Calculated properties

compound & space group & experimental value & functional & result \\
\hline
Nb2F5 & No. 229 & density 4.91 g/cm³ (cubic) & r²SCAN+rVV10 & density 5.16 g cm⁻³; E_compound − E_competing phases -142 meV per atom; cohesive energy of the solid 5.58 eV atom⁻¹ \\
TaI2Cl2 & No. 71 & - & r²SCAN+rVV10 & density 5.56 g cm⁻³; E_compound − E_competing phases -12 meV per atom; cohesive energy of the solid 3.84 eV atom⁻¹ \\
Sr2Sc2Sn2O & I4/mmm & - & vdW-DF3-opt2 & density 4.99 g cm⁻³; E_compound − E_competing phases -52 meV per atom; total DOS at the Fermi energy 0.11 per eV per atom \\
BaCuO2 & No. 63 & - & r2SCAN meta-GGA & density 5.97 g cm⁻³; E_compound − E_competing phases 21 meV per atom; cohesive energy of the solid 4.75 eV atom⁻¹ \\